Computed values

* Fe5Ir (space group Cmmm), (110) face, top layer half a plane of Fe, then Fe, Fe and Ir: r2SCAN workfunction 3.95 eV
* MgCu2 Laves phase, (111) face, top layer Mg, then Cu: r2SCAN workfunction 3.92 eV
* Co5Ir (space group C2/m), (20-1) face, top layer Co, then Co and Co: r2SCAN workfunction 4.83 eV
* PrMn2Si2 (space group I4/mmm), (101) face, top layer Mn, then Si: r2SCAN workfunction 4.13 eV
* CoIn2 (space group P-1), (11-1) surface, ending in In over Co: r2SCAN workfunction 4.18 eV
* Ti6AlSi (space group P-6m2), (10-11) surface, ending in 2 Ti over 2 Ti and TiAl: r2SCAN workfunction 3.73 eV
* Ca3Ir4Ge4 (space group I-43m), (100) surface, ending in 3 Ca over 2 Ir: r2SCAN workfunction 2.79 eV
* Sr2Pt4Ga3Al (space group P-4m2), (100) surface, ending in SrPt2GaAl over SrPt2Ga2: r2SCAN workfunction 3.68 eV
* Sr2FeMoO6 (space group Fm-3m), (331) surface, ending in 2 O (out of SrO3) over SrO (out of SrO3) and Mo: r2SCAN workfunction 3.87 eV
* HoFe2Ge2 (space group I4/mmm), (101) face, top layer half a plane of Ho, then Fe: r2SCAN workfunction 3.45 eV
* double perovskite Sr2LuIrO6, (10-1) face, top layer O, then O and O: r2SCAN workfunction 4.69 eV
* CaAgO2 (space group Cmme), (201) face, top layer O, then Ca2Ag2O2: r2SCAN workfunction 4.09 eV
* LaCoGe3 (space group I4mm), (001) face, top layer Co, then 2 Ge: r2SCAN workfunction 4.44 eV
* Sb17S27 (space group P1), (010) face, top layer Sb, then S and S: r2SCAN+rVV10 workfunction 4.93 eV
* YPtAs (space group P6_3/mmc), (10-14) face, top layer PtAs, then PtAs and 4 Y: r2SCAN workfunction 3.87 eV
* Ho2CdGe2 (space group P4/mbm), (001) face, top layer CdGe2, then 2 Ho: r2SCAN workfunction 4.68 eV
* LaNiSb2 (space group P4/nmm), (001) face, top layer 2 Sb, then La: r2SCAN workfunction 5.37 eV
* Sr6Mg23 (space group Fm-3m), (111) face, top layer 2 Mg (out of 3 Mg), then Mg: r2SCAN workfunction 3.44 eV
* Sc7Pd2Se2 (space group Imm2), (011) face, top layer Sc, then Sc and Se: r2SCAN workfunction 2.99 eV
* AgTi3S6 (space group P-31c), (0001) face, top layer half a plane of Ag, then 3 S: r2SCAN workfunction 4.16 eV
* Ti5RhSb2 (space group I4/mcm), (110) face, top layer Ti2Sb2, then 2 Ti: r2SCAN workfunction 3.96 eV
* Ti2CN (space group R-3m), (10-11) face, top layer N, then Ti: r2SCAN workfunction 5.22 eV
* MnFeB2 (space group Amm2), (001) face, top layer Fe, then B: r2SCAN workfunction 4.52 eV
* CoPd5 (space group Cmmm), (010) surface, ending in 2 Pd over CoPd: r2SCAN workfunction 4.90 eV
* Sr2PtGa3 (space group P-6m2), (0001) face, top layer 2 Ga, then Sr: r2SCAN workfunction 4.68 eV
* Pt3Sb (space group I4/mmm), (101) face, top layer half a plane of Sb, then Pt: r2SCAN workfunction 4.71 eV
* half-Heusler MgPtSb (space group F-43m), (111) face, top layer Mg, then Pt: r2SCAN workfunction 3.02 eV
* Mg2In (space group P-62m), (11-20) face, top layer Mg, then 3 In: r2SCAN workfunction 4.00 eV
* ordered SrIn0.5Ga3.5 (space group P-4m2), (112) face, top layer 2 Ga, then Sr2InGa3: r2SCAN workfunction 3.82 eV
* Ba2NbO4 (space group I4/mmm), (101) face, top layer half a plane of O, then Ba: r2SCAN workfunction 2.18 eV
* CaYAu2Ga4 (space group Amm2), (100) surface, ending in CaAu over Ga: r2SCAN workfunction 2.80 eV
* VFe4AlSi2 (space group R-3m), (0001) face, top layer Al, then Fe: r2SCAN workfunction 4.77 eV